Computed values

[B2GP-PLYP-D3(BJ)//ωB97X-D3(BJ)] reaction SO₂F₂(g) + e⁻ → SOF₂⁺(g) + O⁻(g) + e⁻ (remark: not checked against measurements): thermochemical onset at 0 K = 14.90 eV
[PBE0-D3(BJ)//ωB97X-D3(BJ)] the gas-phase dissociative electron attachment e⁻ + SnH2(SiH3) → SnH2 + SiH3⁻ (remark: not checked against measurements): thermochemical onset at 0 K = 0.48 eV
[CCSD(T)//ωB97X-D3(BJ)] gas-phase ion-pair formation e⁻ + SiF3(NHMe) → SiF3⁻ + NHMe⁺ (rearranged) + e⁻ (remark: not checked against measurements): thermochemical onset at 0 K = 8.42 eV
[PBE0-D3(BJ)//ωB97X-D3(BJ)] reaction IrCl(PF₃)₂(g) + e⁻ → Ir(PF₃)₂⁺(g) + Cl⁻(g) + e⁻ (remark: not checked against measurements): thermochemical onset at 0 K = 8.47 eV